First-principles data

(2×1)-reconstructed Si(100) surface with one Si–OH and one Si–H per dimer, all Si–OH on the same side of the row, Si atom (bonded to 2 F, and to O of the surface) of intact adsorbed SiF2, surface coverage 0.85 nm⁻² by r²SCAN ΔSCF on r²SCAN+rVV10 geometries (remark: not checked against measurements; the surface is metastable, as it has a lower form; at best metastable, as a reacted form is lower) => XPS chemical shift of Si 2p3/2 vs. Si bonded to 2 F in SiF$_2$(g) -3.62 eV, initial-state term of ΔE$_B$(Si 2p3/2) relative to Si attached to 2 F in SiF$_2$ gas -1.24 eV, screening contribution to the Si 2p3/2 binding energy shift with respect to Si bound to 2 F atoms in gaseous SiF$_2$ -2.38 eV
bare Ru(0001), Si atom (bonded to 3 O and C) of intact adsorbed (3-aminopropyl)triethoxysilane, coverage 0.63 per nm² by RPBE ΔSCF on r²SCAN+rVV10 geometries (remark: not checked against measurements) => core-level Si 2p3/2 binding-energy shift (relative to Si bonded to 3 O and C in gaseous APTES, after adding the adsorbate-free surface's work function) 0.74 eV
adsorbate-free (100) surface of Si$_{0.5}$Ge$_{0.5}$ with p(2×2)-ordered tilted dimers, Si atom (bonded to 3 C and N; one of 2 alike) of intact adsorbed SiMe3(NHSiMe3), surface coverage 0.82 nm⁻² by PBEsol ΔSCF on r²SCAN+rVV10 geometries (remark: not checked against measurements; one random arrangement of the alloy) => ΔE$_B$(Si 2p3/2) vs. gas-phase SiMe3(NHSiMe3) Si bonded to N and 3 C 0.52 eV